With DFT (PBEsol), we obtain for the (110) surface of tetragonal Fe₃Co₂Ni₃ (P4mm, #99) (slab thickness = 8.6 Å) a mean distance to the nearest neighbour of 2.406 Å, a distance between the film's outermost nuclei of 6.993 Å and a shortest distance between two atoms of 2.354 Å.
With DFT (LDA), we obtain for breyite (CaSiO3) (P-1) (remark: doubtful: it includes the strain energy of another functional's geometry) a formation energy of -3.4 eV/atom. In the lab, it shows a formation enthalpy of -1628.4 kJ/mol, or -3.3754 eV/atom (α (cyclowollastonite), 298.15 K).
Calculations on orthorhombic TiAlO₃ (Pnma, #62) with PBEsol+SOC yield a magnetic moment of 0.2 μB/atom.
Calculations on a (110) slab of VPd₂Cu (~8 Å thick, outermost Cu replaced by Au) with DFT (PBEsol) yield a mean distance to the nearest neighbour of 2.540 Å, a height between the outermost atoms of 6.326 Å and a distance from a replaced site to the nearest atom of the rest of the film of 2.767 Å.